{"formula": "CsO4Br", "sg": "#216", "case": "on the lattice of CsO4Cl", "xc": "LDA", "remark": "without LO-TO splitting", "maximum zone-center phonon frequency (no LO-TO splitting) [1/cm]": 851}
{"formula": "InGaAl2N4", "sg": "I-42m", "case": "+2.4% biaxial strain in the (001) plane, other dimensions held", "xc": "vdW-DF-C09", "calculated Eg [eV]": 1.78}
{"formula": "MoKCs2F6", "sg": "#225", "xc": "PBEsol", "remark": "without LO-TO splitting", "maximum zone-center phonon frequency (no LO-TO splitting) [1/cm]": 524}
{"formula": "rock-salt ZrC", "sg": "#225", "case": "+2% uniaxial strain along [111]", "xc": "HSEsol", "remark": "without LO-TO splitting", "maximum zone-center phonon frequency (no LO-TO splitting) [1/cm]": 433, "expt.": "unstrained ZrC (Fm-3m): zone-centre TO phonon = 13 THz, or 434 cm⁻¹ (zone-centre optical mode, TO and LO not distinguished)"}
{"formula": "Sn2Hf2O", "sg": "#123", "xc": "r²SCAN", "calculated Eg [eV]": 0.00}
{"formula": "TiPdAl", "sg": "P63/mmc", "xc": "EAM (force field)", "remark": "without LO-TO splitting", "maximum zone-center phonon frequency (no LO-TO splitting) [1/cm]": 289}
{"formula": "TaKN2", "sg": "#122", "xc": "PET-MAD-S 1.6 (machine-learned potential)", "B0 [GPa]": 53}
{"formula": "HfVP", "sg": "P-62m", "xc": "LDA", "net spin moment [Bohr magnetons per atom]": 0.00}
{"formula": "Zn2Mg3O5", "sg": "#139", "case": "at 3 GPa", "xc": "r²SCAN", "directionally averaged lattice thermal conductivity κL at 300 K [W m-1 K-1]": 16.78, "in-plane (⊥ c) lattice thermal conductivity at 300 K [W m-1 K-1]": 19.00, "κl,avg (300 K, no isotope scattering) [W m-1 K-1]": 17.24}
{"formula": "Ag2MgSiS4", "sg": "#121", "case": "at 2 GPa", "xc": "r2SCAN+D3(BJ)", "calculated Eg [eV]": 2.14}
{"formula": "Ni7Fe", "sg": "#225", "xc": "HSE06", "remark": "doubtful: the cell isn't fully relaxed; without LO-TO splitting", "maximum zone-center phonon frequency (no LO-TO splitting) [1/cm]": 306}
{"formula": "Cs2SeI4", "sg": "#139", "case": "+3% biaxial strain in the (001) plane", "xc": "HSE06", "calculated Eg [eV]": 2.37}
{"formula": "Mo2YLaB2N2", "sg": "#99", "xc": "PBEsol", "elastic constant C33 [GPa]": 387.6, "elastic constant C44 [GPa]": 96.40, "Poisson's ratio νH in the Hill approximation": 0.306}
{"formula": "CsOsF6", "sg": "R-3m", "case": "+3.6% shear strain between [1-100] and [11-20]", "xc": "LDA", "net spin moment [Bohr magnetons per atom]": 0.38}
{"formula": "AgNa2AsSe4", "sg": "#82", "xc": "r2SCAN+D3(BJ)", "remark": "doubtful", "average high-frequency dielectric constant": 6.558, "directionally averaged long-wavelength refractive index": 2.561}
{"formula": "Mo2Ta2CN3", "sg": "#25", "xc": "MACE-MPA-0 (machine-learned potential)", "min. optical phonon freq. at Γ (imag. as negative) [1/cm]": 88.31}